DFT results

| Formula | Case | Theory | Remark | Segregation energy from the tenth atomic layer to the second atomic layer (negative if favourable) [eV] | Segregation energy from the tenth atomic layer to the fourth atomic layer (negative if favourable) [eV] | Segregation energy from the tenth atomic layer to the sixth atomic layer (negative if favourable) [eV] | Segregation energy from the tenth atomic layer to the eighth atomic layer (negative if favourable) [eV] |
|---|---|---|---|---|---|---|---|
| GaP(001) 2×2 surface under H coverage | neutral Ge atom on Ga's site, one H on each dimer, 1.18 nm² cell | RPBE//r²SCAN+rVV10 | r2SCAN+rVV10 missed its lab check | -0.42 | -0.16 | -0.04 | -0.06 |